First-principles data

Ru(0001), with a full layer of H in fcc hollows, surface Ru atom (bonded to 3 H and 9 Ru, and to Si of the adsorbate; 0.2 Å above the adsorbate-free surface's top heavy atom; one of 2 alike) beside intact adsorbed SiH3, coverage 0.99 per nm²
functional: PBEsol ΔSCF on r2SCAN+rVV10 geometries
remark: its lab check passed, but had no case like this; a bond of the surface opens
Ru 3d5/2 core-level binding energy (CLBE, Fermi-level reference, aligned to one measured peak): 279.97 eV
Ru 3d5/2 binding energy shift relative to the substrate peak: -0.02 eV